Simulation summary

Crystal; Space group; System; Functional; Remark; Result
(111) Ru2ZrGa surface; #123; sites: 2; RPA, on RPBE's structures; -; RPA adsorption energy of CO -1.85 eV
Cu5HgV2O12; #34; -; r²SCAN; -; "ρ_calc 6.85 g/cm³; ΔE vs. competing phases 95 meV atom⁻¹; E_coh per atom 4.39 eV atom⁻¹"
Sb2SiO5; P21; -; HSEsol; -; calculated bandgap energy 4.39 eV
In2BiSb; #122; -; r2SCAN+rVV10; 81% if the elements aren't told apart; area fraction of the dominant facet family in the Wulff shape 53 %